DFT results

r2SCAN predicts that Na5UO5 (C2/m) has a ΔHf of -2.34 eV per atom.